Calculated properties

Q: What does PET-OMat-S (machine-learned potential) give for Mg$_2$HgZn$_3$Te$_6$ (space group P3m1, trigonal) (remark: without LO-TO splitting)?
A: The maximum zone-center phonon frequency (no LO-TO splitting) is 275 cm^-1.

Task: estimate the r2SCAN result for Cu$_2$GeS$_3$ (space group Imm2, orthorhombic) (-2.25% uniaxial strain along [010]).
Answer: mean atomic volume 18 A^3/atom

Q: What does HSE06 give for L12 FePd3 (space group Pm-3m) (at 10 GPa)?
A: The lowest zone-centre optic mode frequency (negative when imaginary) is 149.2 cm^-1.

Q: What does PBEsol give for Cd3Ge3S2Se2Te2 (space group Cm)?
A: The mean atomic volume is 23 A^3/atom.

Q: What does SOGGA give for YLu$_3$Zr$_2$P$_6$ (space group Amm2, orthorhombic)?
A: The calculated band gap E$_g$ is 0.0 eV.

Task: estimate the PBEsol result for Al3NP2 (space group P-4m2) (remark: doubtful).
Answer: m$_h$* (harmonic average over directions) 0.347 m0

Task: estimate the r2SCAN+D3(BJ)+SOC result for BaSrMg4 (space group Imm2) (on the lattice of BaSrAl4).
Answer: density of electronic states g(E) within roughly 0.2 eV on either side of the Fermi level 0.690 states/eV per atom

Q: What does r2SCAN give for La$_2$NiTe (space group R$\bar{3}$m, rhombohedral)?
A: The density of electronic states g(E) within roughly 0.2 eV on either side of the Fermi level is 0.563 states/eV per atom and the mean Fermi speed is 2.699 10⁵ m/s.